DFT results

Hf3NbMn8 [P3m1], dilute Cu solute
functional: DFT (r2SCAN)
heat of solution of Cu: 0.19 eV
heat of solution of Cu at saturation: 0.37 eV
change of volume by one atom of Cu: -1.4 Å³
excess of the heat at saturation over that from the element: 0.18 eV

(-111)-oriented In8W(PF6)7F6 surface [P-1]
functional: DFT (r2SCAN)
surface energy: 0.07 J/m²

KHoO2 [R-3m]
functional: DFT (r2SCAN)
volume: 15.8 Å³ per atom

YbAu2In [Fm-3m], (110) surface
functional: DFT (PBEsol)
work function: 3.74 eV

(11-23)-oriented Sb4S3 surface [R-3m]
functional: r2SCAN+rVV10
work function: 4.25 eV

LiHoW2O8 [P2/c]
functional: DFT (r2SCAN)
density: 7.66 g/cm³
energy above competing phases: -19 meV/atom

FeCoB2 [Pmc21]
functional: DFT (r2SCAN)
density: 7.27 g/cm³
energy above competing phases: 41 meV/atom
cohesive energy: 5.66 eV/atom
states at Fermi level: 0.32 per eV per atom

Y16CuZn7S32 [P-43m]
functional: r2SCANh
remark: the magnetic order is undecided
net moment: 0.02 μB per atom